Calculated properties

Crystal  Symmetry  Case  Functional  Result
triclinic BaRu₂O₈  P-1  N atom occupying an O lattice site (N_O) (site 3 of 3), 1 out of 24  r²SCAN  a 5.337 Å; cell parameter along the b axis 6.065 Å; c 6.756 Å; ⟨d_NN⟩ at the dopant site 1.646 Å; volume change per atom 0.363 %
trigonal Ba₃YHf₂O₉  P-3m1  -  r²SCAN  a 6.017 Å; c 7.386 Å
FePt₂  -  thin film exposing the (10-10) face, roughly 13 angstroms thick  GGA-PBEsol  a 2.720 Å; cell parameter along the b axis 7.332 Å; average nearest-neighbour interatomic distance 2.586 Å; thickness between the outermost atoms 10.87 Å
perovskite potassium metatantalate  -  Cs atom occupying a K lattice site (Cs_K), 1 out of 8  r²SCAN  a 4.011 Å; average distance from the impurity site to the 12 nearest atoms 2.891 Å; volume change per atom 1.129 %
Sr2Pd3ZnSi4  P-4m2  As substituting for Si (site 2 of 3), 5% As  r²SCAN  a 4.287 Å; c 10.15 Å; average distance from the impurity site to the 4 nearest atoms 2.548 Å; volume change per atom 0.569 %
rhombohedral Li₈NbO₆  R-3  N atom occupying an O lattice site (N_O), 16.7% N substitution  r²SCAN  a 5.455 Å; c 15.28 Å; average distance from the impurity site to the 7 nearest atoms 2.053 Å; volume change per atom 1.377 %
cinnabar (mercury(II) sulfide)  P3₂21  C atom occupying a S lattice site (C_S), 1 out of 12  r2SCAN+D3(BJ)  a 4.128 Å; c 9.406 Å; average distance from the impurity site to the 2 nearest atoms 2.112 Å; volume change per atom -3.215 %
thortveitite-type scandium digermanate  C2/m  Bi atom occupying a Ge lattice site (Bi_Ge), 1 out of 6  GGA-PBEsol  a 6.452 Å; cell parameter along the b axis 8.918 Å; c 4.989 Å; average distance from the impurity site to the 4 nearest atoms 2.090 Å; volume change per atom 2.076 %